First-principles data

[r²SCAN] Ca2LaPd (Pnma): Bader partial charge averaged over Ca sites = 1.16 e, Bader partial charge averaged over La sites = 0.12 e, Bader partial charge averaged over Pd sites = -2.44 e
[r²SCAN] LaY4Sc (C2/m, #12): Bader partial charge averaged over La sites = -0.34 e, Bader partial charge averaged over Y sites = 0.22 e, Bader partial charge averaged over Sc sites = -0.37 e
[r²SCAN] Mg2Ag5In (Pbam, #55): Bader partial charge averaged over Mg sites = 1.57 e, Bader partial charge averaged over Ag sites = -0.62 e, Bader partial charge averaged over In sites = -0.03 e
[r²SCAN] MgZn2-type TmRe2: Bader partial charge averaged over Tm sites = 1.54 e, Bader partial charge averaged over Re sites = -0.77 e
[r²SCAN] SrZr(PO4)2 (P-1, #2): Bader partial charge averaged over Sr sites = 1.72 e, Bader partial charge averaged over Zr sites = 2.78 e, Bader partial charge averaged over P sites = 3.88 e, Bader partial charge averaged over O sites = -1.53 e
[r2SCAN+rVV10] NbOCl3 (P-42_1m, #113): Bader partial charge averaged over Nb sites = 2.60 e, Bader partial charge averaged over O sites = -1.06 e, Bader partial charge averaged over Cl sites = -0.51 e
[r²SCAN] PuAu2Si2 (I4/mmm, #139): Bader partial charge averaged over Pu sites = 1.47 e, Bader partial charge averaged over Au sites = -0.87 e, Bader partial charge averaged over Si sites = 0.14 e
[r²SCAN] CaBe2Ge2-type CeNi2As2: Bader partial charge averaged over Ce sites = 1.55 e, Bader partial charge averaged over Ni sites = -0.15 e, Bader partial charge averaged over As sites = -0.63 e
[r²SCAN] pinchite (Hg5O4Cl2): Bader partial charge averaged over Hg sites = 1.00 e, Bader partial charge averaged over O sites = -0.93 e, Bader partial charge averaged over Cl sites = -0.64 e
[r²SCAN] KSrVO4 (Pnma, #62): Bader partial charge averaged over K sites = 0.85 e, Bader partial charge averaged over Sr sites = 1.67 e, Bader partial charge averaged over V sites = 2.21 e, Bader partial charge averaged over O sites = -1.18 e
[r²SCAN] CaCo2B2N (I4/mmm): Bader partial charge averaged over Ca sites = 1.43 e, Bader partial charge averaged over Co sites = -0.04 e, Bader partial charge averaged over B sites = 0.44 e, Bader partial charge averaged over N sites = -2.24 e
[r²SCAN] Ag7PdF12 (R-3): Bader partial charge averaged over Ag sites = 0.88 e, Bader partial charge averaged over Pd sites = 1.75 e, Bader partial charge averaged over F sites = -0.66 e
[r²SCAN] Sr2Au2Al (C2/m, #12): Bader partial charge averaged over Sr sites = 1.34 e, Bader partial charge averaged over Au sites = -1.93 e, Bader partial charge averaged over Al sites = 1.18 e
[r²SCAN] ScRhGa2 (Cmcm, #63): Bader partial charge averaged over Sc sites = 1.61 e, Bader partial charge averaged over Rh sites = -1.35 e, Bader partial charge averaged over Ga sites = -0.13 e
[r²SCAN] Zr4RhGa (I422, #97): Bader partial charge averaged over Zr sites = 0.81 e, Bader partial charge averaged over Rh sites = -1.83 e, Bader partial charge averaged over Ga sites = -1.41 e
[r²SCAN] IrBiAs (P2_1/c, #14): Bader partial charge averaged over Ir sites = -0.52 e, Bader partial charge averaged over Bi sites = 0.52 e, Bader partial charge averaged over As sites = 0.00 e
[r²SCAN] ScHf2In3 (P4/mmm, #123): Bader partial charge averaged over Sc sites = 1.21 e, Bader partial charge averaged over Hf sites = 0.80 e, Bader partial charge averaged over In sites = -0.93 e
[r²SCAN] KS2O3 (Cc, #9): Bader partial charge averaged over K sites = 0.90 e, Bader partial charge averaged over S sites = 1.64 e, Bader partial charge averaged over O sites = -1.39 e
[r2SCAN+rVV10] Tl3YSn2Se6 (C2/m, #12): Bader partial charge averaged over Tl sites = 0.54 e, Bader partial charge averaged over Y sites = 1.93 e, Bader partial charge averaged over Sn sites = 1.13 e, Bader partial charge averaged over Se sites = -0.97 e
[r²SCAN] Ca3Mg4Ga4 (Immm, #71): Bader partial charge averaged over Ca sites = 1.34 e, Bader partial charge averaged over Mg sites = 1.34 e, Bader partial charge averaged over Ga sites = -2.35 e
[r2SCAN+U] CuMgCoF6 (C2/c): Bader partial charge averaged over Cu sites = 1.45 e, Bader partial charge averaged over Mg sites = 1.79 e, Bader partial charge averaged over Co sites = 1.54 e, Bader partial charge averaged over F sites = -0.80 e
[r²SCAN] BaAgScS3 (P2_1/m, #11): Bader partial charge averaged over Ag sites = 0.25 e, Bader partial charge averaged over Ba sites = 1.49 e, Bader partial charge averaged over Sc sites = 1.88 e, Bader partial charge averaged over S sites = -1.21 e
[r²SCAN] MnPt6Al5 (C2/m, #12): Bader partial charge averaged over Mn sites = 0.93 e, Bader partial charge averaged over Pt sites = -1.93 e, Bader partial charge averaged over Al sites = 2.13 e
[r²SCAN] La3IrAl3Si2 (P-62m, #189): Bader partial charge averaged over La sites = 1.37 e, Bader partial charge averaged over Ir sites = -3.67 e, Bader partial charge averaged over Al sites = 1.05 e, Bader partial charge averaged over Si sites = -1.80 e